Heusler InMgNi2 (Fm-3m, No. 225); RPBE + Boltzmann transport with electron-phonon scattering (remark: the same calculation in r2SCAN missed its lab check); resistivity due to electron-phonon scattering at 295 K: 7.09 uOhm cm; phonon-limited electron mean free path at 295 K, calculated as ρλ divided by the phonon-limited resistivity: 11.1 nm